## AbA/BaB/AcA/BaB/AbA-stacked 5-layer WSe2, stacking order: bottom → top, anions: uppercase
optB86b-vdW results
remark: not checked against measurements; sensitive to the choice of valence shells
interlayer binding energy per interface: 25.13 meV Å⁻²